According to GAM, the (001) surface of ScZrGe in P4/nmm (7.5 Å film) has a theoretical band gap of 0.00 eV.
According to r2SCAN+SOC, the (110) face of L21 Cu₂InY (thickness t = 6.9 Å) has a work function of 3.72 eV.
At the DFT-PBEsol level, tetragonal Mg₂Y₃ in No. 123 shows a density of states within about 0.2 eV of the Fermi level of 1.305 states/eV per atom, a shear modulus (Hill average) of 21.87 GPa, a Young's modulus (Hill average) of 55.97 GPa, an elastic constant C11 of 58.46 GPa, an elastic constant C12 of 33.85 GPa and an elastic constant C13 of 36.73 GPa.
According to MS-B86bl, the (100) surface of Ca3Mg2Al7 in C2/m (13.8 Å film) has a work function of 3.22 eV.
At the BLYP level, the (110) face of tetragonal AgSe₅Sn₄ in No. 87 (thickness t = 13.0 Å) shows a density of states within about 0.2 eV of the Fermi level of 0.366 states/eV per atom.
At the DFT-r2SCAN level, tetragonal AuCaGa₂Pd in No. 129 shows a formation energy of -0.71 eV per atom.
According to DFT-HSE06, Lu substituting for Pt in fluorite-type PtSn2 in Fm-3m (1 in 8) has a substitution energy of 2.32 eV.
At the r2SCAN+D3(BJ) level, NaLiH6Si4O12 in Cc shows an electron effective mass of 0.51 electron masses.